## RuAl (Pm-3m), interstitial Ar atom (Ar(i)), energetically preferred site, Ar with 4 Al and 4 Ru neighbors
r²SCAN results
vibrational energy ħω of Ar in the fixed host (lowest of three modes): 32 meV
vibrational energy ħω of Ar in the fixed host (middle of three modes): 32 meV
vibrational energy ħω of Ar in the fixed host (highest of three modes): 42 meV